Computed values

Calculations on hydrogen interstitial near the heterointerface of an amorphous HfO₂ film on amorphous Al₂O₃ (2.7 Å into the amorphous HfO2 from interface 1, bonded to 1 O at charge +1, bonded to 2 Hf at charge -1) with HSE06 (remark: one site in one model; a metastable level; includes a wider rearrangement of the stack; the H stays a proton, with its electrons on the stack's own atoms; its depth differs with its charge; this method missed its lab check) yield a Fermi level above the amorphous HfO₂ VBM at which charge states +1 and 0 have equal formation energy of 5.04 eV, an E_CBM(a-HfO₂) − ε(+1/0) of 0.51 eV, a Fermi level above the amorphous Al₂O₃ VBM at which charge states +1 and 0 have equal formation energy of 5.20 eV and an E_CBM(a-Al₂O₃) − ε(+1/0) of 0.23 eV.

With HISS, we obtain for oxygen vacancy near the a-HfO₂/a-SiO₂ interface (2.0 Å into the amorphous HfO2 from interface 1) (remark: one site in one model; the glass itself may hold the carrier; the same calculation in HSE06 missed its lab check) a Fermi level above the amorphous HfO₂ VBM at which charge states -1 and -2 have equal formation energy of 5.54 eV.

Calculations on V_Mo in the near-interface region of amorphous HfO₂ on a MoS₂ monolayer (3.1 Å into the monolayer MoS2 from interface 2, at a site bonded to 6 S) with HSE06+D3(BJ) (remark: one site in one model; the carrier is trapped on other atoms nearby; not converged with the cell's size; this method missed its lab check) yield a Fermi level above the amorphous HfO₂ VBM at which charge states -1 and -2 have equal formation energy of 2.37 eV and an E_CBM(a-HfO₂) − ε(-1/-2) of 3.18 eV.